## Ir2O3F in P-1
DFT (r2SCAN) results
ρ: 10.91 g/cm^3
energy above the convex hull of competing phases: 137 meV per atom
cohesive energy Ec: 4.86 eV per atom
D(EF): 0.48 per eV per atom

## CrMn4B3 in I4/mcm
DFT (r2SCAN) results
heat of formation: -0.29 eV per atom

## BiSe2 in C2/m
G0W0 with spin-orbit coupling results
calculated energy gap: 1.11 eV

## AlVO(BO3) in Pnma
r²SCAN+U results
cell volume per atom: 9.1 Å3/atom

## LiNiN in Pmc21, double counting: fixed, bands: r2scan, kelvin: 600
r²SCAN+DMFT at 600 K with a fixed double counting results
DMFT magnetic-ion character of the band-edge states (lesser of the two edge values, 0 if there is no gap or a broad band defines it): 0.00 %

## Mg2HgNi3O6 in R-3m
r²SCAN+U results
total magnetic moment per atom: 0.00 Bohr magnetons per atom

## VO2(M1) in P21/c
r²SCAN+rVV10 results
total magnetic moment per atom: 0.33 Bohr magnetons per atom

## V4CrRh in Cm
DFT (r2SCAN) results
heat of formation: -0.18 eV per atom